DFT results

* PdNi2Ge2 (Pm): PET-OMat-S (machine-learned potential) (remark: without LO-TO splitting) highest phonon wavenumber at q = 0 (without LO–TO splitting) 260 1/cm
* PtNi3Al4 (I4/mmm): DFT-PBEsol (remark: without LO-TO splitting) highest phonon wavenumber at q = 0 (without LO–TO splitting) 370 1/cm
* Co2PdNi5 (R3m): EAM (force field) (remark: without LO-TO splitting) highest phonon wavenumber at q = 0 (without LO–TO splitting) 311 1/cm
* La2Mn2CGe2 (C2/m): DFT-PBEsol (remark: without LO-TO splitting) highest phonon wavenumber at q = 0 (without LO–TO splitting) 780 1/cm
* YMnFeSi2 (I-4m2): DFT-PBEsol (remark: without LO-TO splitting) highest phonon wavenumber at q = 0 (without LO–TO splitting) 419 1/cm
* HfNi8 (I4/mmm): DFT-PBEsol (remark: without LO-TO splitting) highest phonon wavenumber at q = 0 (without LO–TO splitting) 280 1/cm
* Hf4CN3 (P-3m1): DFT-PBEsol (remark: without LO-TO splitting) highest phonon wavenumber at q = 0 (without LO–TO splitting) 704 1/cm
* HfZrTi2N4 (P4mm): DFT-PBEsol (remark: without LO-TO splitting) highest phonon wavenumber at q = 0 (without LO–TO splitting) 625 1/cm
* Sr2IrGe (Amm2): MACE-MPA-0 (machine-learned potential) (remark: without LO-TO splitting) highest phonon wavenumber at q = 0 (without LO–TO splitting) 206 1/cm
* Rb2KTcO4 (I-4): SevenNet-l3i5 (machine-learned potential) (remark: without LO-TO splitting) highest phonon wavenumber at q = 0 (without LO–TO splitting) 727 1/cm
* ScPtNiGa (P-6m2): MACE-MPA-0 (machine-learned potential) (remark: without LO-TO splitting) highest phonon wavenumber at q = 0 (without LO–TO splitting) 234 1/cm
* Ca5S4Se (C2/m): MACE-MPA-0+D3(BJ) (machine-learned potential) (remark: without LO-TO splitting) highest phonon wavenumber at q = 0 (without LO–TO splitting) 262 1/cm
* TiCoSi (P21/m): PET-OMat-S (machine-learned potential) (remark: without LO-TO splitting) highest phonon wavenumber at q = 0 (without LO–TO splitting) 437 1/cm
* MgCo3Al2 (P4/mmm): DFT-PBEsol (remark: without LO-TO splitting) highest phonon wavenumber at q = 0 (without LO–TO splitting) 391 1/cm
* Nb4Pt (Fmmm): SevenNet-l3i5 (machine-learned potential) (remark: without LO-TO splitting) highest phonon wavenumber at q = 0 (without LO–TO splitting) 198 1/cm
* SrMn2F6 (P-31m): PET-OMat-S (machine-learned potential) (remark: without LO-TO splitting) highest phonon wavenumber at q = 0 (without LO–TO splitting) 401 1/cm
* V3Mo2Cr4 (P-3m1): MACE-MPA-0 (machine-learned potential) (remark: without LO-TO splitting) highest phonon wavenumber at q = 0 (without LO–TO splitting) 304 1/cm
* AuSn2Bi (R-3m): PET-OMat-S (machine-learned potential) (remark: without LO-TO splitting) highest phonon wavenumber at q = 0 (without LO–TO splitting) 112 1/cm
* HfCo4As2 (P42/mnm): PET-OMat-S (machine-learned potential) (remark: without LO-TO splitting) highest phonon wavenumber at q = 0 (without LO–TO splitting) 324 1/cm
* Ru2CuAl3 (Pmma): DFT-PBEsol (remark: without LO-TO splitting) highest phonon wavenumber at q = 0 (without LO–TO splitting) 369 1/cm
* SrCa5O6 (C2/m): rigid-ion Morse (force field) (remark: without LO-TO splitting) highest phonon wavenumber at q = 0 (without LO–TO splitting) 545 1/cm
* YMoN3 (Ama2): DFT-PBEsol (remark: without LO-TO splitting) highest phonon wavenumber at q = 0 (without LO–TO splitting) 915 1/cm
* YSO (Cmce): DFT-PBEsol (remark: without LO-TO splitting) highest phonon wavenumber at q = 0 (without LO–TO splitting) 569 1/cm
* MgAg4Al2 (R-3m): EAM (force field) (remark: doubtful: it relaxed to a cell whose proportions differ from the given one's by over 8%; without LO-TO splitting) highest phonon wavenumber at q = 0 (without LO–TO splitting) 279 1/cm
* ZrNiZn3 (P21/m): DFT-PBEsol (remark: without LO-TO splitting) highest phonon wavenumber at q = 0 (without LO–TO splitting) 257 1/cm
* CdZn3S2Te2 (P3m1): DFT-PBEsol (remark: without LO-TO splitting) highest phonon wavenumber at q = 0 (without LO–TO splitting) 315 1/cm
* V2TiMoO8 (Cmm2): DFT-PBEsol (remark: without LO-TO splitting) highest phonon wavenumber at q = 0 (without LO–TO splitting) 709 1/cm
* Cu2InSe2S (Cc): PET-OMat-S (machine-learned potential) (remark: without LO-TO splitting) highest phonon wavenumber at q = 0 (without LO–TO splitting) 293 1/cm
* Co4ZnGa3 (P4/mmm): DFT-PBEsol (remark: without LO-TO splitting) highest phonon wavenumber at q = 0 (without LO–TO splitting) 276 1/cm
* BaBi5 (Immm): SevenNet-0 (machine-learned potential) (remark: doubtful: it relaxed to a cell whose proportions differ from the given one's by over 8%; without LO-TO splitting) highest phonon wavenumber at q = 0 (without LO–TO splitting) 78 1/cm
* K2NaSbO4 (I-4): DFT-PBEsol (remark: without LO-TO splitting) highest phonon wavenumber at q = 0 (without LO–TO splitting) 698 1/cm
* ScBiO4 (P2/c): DFT-PBEsol (remark: without LO-TO splitting) highest phonon wavenumber at q = 0 (without LO–TO splitting) 649 1/cm